crystal; case; functional; remark; ²⁹Si Fermi contact term [MHz]; anisotropic HF interaction constant b for ²⁹Si (defined by A∥ = a + 2b) [MHz]
Si-I; substitutional silver atom, charge -1, spin 1, about C3v symmetry, nucleus: Si with 4 Si at 2.36 Å, 7.69 Å from the atom with the most spin, mean of 6 alike; HSE06; "the ground state is unsure; the isotropic part lacks core polarization"; -4.44; -0.94